{"formula": "C4Si2TiW", "sg": "P3m1", "case": "(11-20) face, 7.9 Å thick layer", "xc": "HSE12s", "calculated bandgap [eV]": 0.00}
{"formula": "CsZn4As3", "sg": "P4/mmm", "case": "neutral As vacancy (8-fold site), 32-atom cell, from the pure elements", "xc": "MS0", "remark": "doubtful: it includes the strain energy of another functional's geometry", "formation energy [eV]": 1.37}
{"formula": "Sc3Ru2In3", "sg": "P31m", "xc": "r²SCAN+SOC", "DOS within ~0.4 eV of E_F [states/eV per atom]": 0.663}
{"formula": "GeSSe3Sn", "sg": "P3m1", "case": "neutral vacant Se site (Va_Se) (site 1 of 6), supercell size: 36 atoms, reference: pure elements", "xc": "rVV10", "remark": "doubtful: it relaxed to a cell whose proportions differ from the given one's by over 8%", "formation energy [eV]": 0.92}
{"formula": "antiperovskite Ca3OSn", "xc": "HSE12", "calculated largest spacing between adjacent energy levels near the Fermi level [eV]": 0.551, "calculated occupied-unoccupied gap [eV]": 0.551}
{"formula": "SnGeSiO6", "sg": "P312", "case": "neutral Li interstitial, 27-atom cell, from the pure elements", "xc": "DFT (r2SCAN)", "formation energy [eV]": 0.00}
{"formula": "Cd5MgS2Se4", "sg": "R3", "case": "Ga substitutional on Cd (Ga_Cd) (next to 1 S and 3 Se), 1 out of 10", "xc": "DFT (r2SCAN)", "substitution energy [eV]": 1.28}
{"formula": "Ga3As2Sb", "sg": "Cmc21", "case": "(110) surface, 4.0 Å film", "xc": "hybrid DFT (HSE06)", "surface energy [J m-2]": 0.43}
{"formula": "MgPd8", "sg": "I4/mmm", "xc": "r²SCAN+SOC", "E_f [eV/atom]": -0.23}
{"formula": "Zr3Pd2Zn", "sg": "P4mm", "case": "In substituting for Pd (13-fold site), 1 in 8", "xc": "DFT (r2SCAN)", "substitution energy [eV]": 1.33}
{"formula": "Al3NbTi2", "sg": "Cmmm", "case": "(010) face, 11.9 Å thick layer", "xc": "MS-PBEl", "DOS within ~0.2 eV of E_F [states/eV per atom]": 0.707}
{"formula": "AsSb2Sc4Te", "sg": "P2/m", "case": "W substitutional on Sc (W_Sc) (next to 2 As, 3 Sb and 1 Te), 1 out of 16", "xc": "DFT (r2SCAN)", "substitution energy [eV]": 4.88}
{"formula": "Mg2CuAl", "sg": "P63/mmc", "case": "(11-20) surface, 10.9 Å film", "xc": "DFT (r2SCAN)", "DOS within ~0.2 eV of E_F [states/eV per atom]": 0.315}
{"formula": "Cu2GaInPt4", "sg": "I4/mmm", "xc": "PET-OMat-S (machine-learned potential)", "bulk modulus K [GPa]": 176}
{"formula": "GdInPd", "sg": "P31m", "case": "neutral vacant Pd site (Va_Pd) (9-fold site), supercell size: 27 atoms, reference: pure elements", "xc": "DFT (PBEsol)", "formation energy [eV]": 2.15}
{"formula": "Ge2MgSrZn", "sg": "I-4m2", "xc": "hybrid DFT (HSE06)", "DOS within ~0.4 eV of E_F [states/eV per atom]": 0.228}
{"formula": "CdHg4Zn3Te8", "sg": "Cmm2", "case": "neutral Zn-on-Hg antisite (site 1 of 3), 32-atom cell", "xc": "DFT (r2SCAN)", "calculated largest spacing between adjacent energy levels near the Fermi level [eV]": 0.471, "calculated occupied-unoccupied gap [eV]": 0.471}
{"formula": "Mg2Pt", "sg": "I4/mcm", "case": "(101) face, 6.3 Å thick layer", "xc": "DFT (r2SCAN)", "remark": "doubtful", "DOS within ~0.2 eV of E_F [states/eV per atom]": 0.383}
{"formula": "Nb5Te4", "sg": "I4/m", "case": "Al substituting for Nb (7-fold site), 20% Al", "xc": "hybrid DFT (HSE06)", "DOS within ~0.4 eV of E_F [states/eV per atom]": 0.404}
{"formula": "GaAlS3", "case": "neutral Ga-on-Al antisite in a sheet, 20-atom cell", "xc": "hybrid DFT (HSE06)", "calculated largest spacing between adjacent energy levels near the Fermi level [eV]": 3.366, "calculated occupied-unoccupied gap [eV]": 3.366}
{"formula": "BaNb7O9", "sg": "P4/mmm", "case": "Ga substitutional on Nb (Ga_Nb) (site 3 of 3), 1 out of 14", "xc": "DFT (PBEsol)", "substitution energy [eV]": 2.18}
{"formula": "Nb3Al2C", "sg": "P4132", "case": "(001) surface, 8.8 Å film", "xc": "DFT (PBEsol)", "surface energy [J m-2]": 2.88}
{"formula": "BaSr3Cd4Sb4Br4", "sg": "Pm", "xc": "PET-MAD-S 1.6 (machine-learned potential)", "average volume per atom [Å^3/atom]": 33.1}
{"formula": "CsF2", "sg": "I4/mmm", "case": "K substitutional on Cs (K_Cs), dopant: K, 20%", "xc": "HSE12s+SOC", "remark": "doubtful: the cell isn't fully relaxed", "DOS within ~0.4 eV of E_F [states/eV per atom]": 0.449}